Computed values

compound & space group & system & functional & mean relative phonon linewidth at 600 K (BTE, machine-learning potential) [%] & coherence fraction κ$_C$/κ$_L$ at 600 K (MLIP, BTE) [%] & MLIP-BTE ratio of four-phonon to total scattering for heat-conducting modes at T = 600 K [%] & phonon MFP at 50% of cumulative κ$_L$ at 600 K from the Boltzmann transport equation with an MLIP [nm] \\
\hline
rhombohedral CrFe$_3$Si$_4$ & R3, #146 & temperature: 600 & Boltzmann equation in PET-OMat, on a structure that the potential relaxed and DFT didn't & 1.54 & 4.91 & 6.0 & 19.7 \\